## In2IrZn (space group P63/mmc), neutral Ir antisite on the In site, 32-atom cell
DFT-LDA results
DOS within ~0.4 eV of E_F: 0.339 states/eV per atom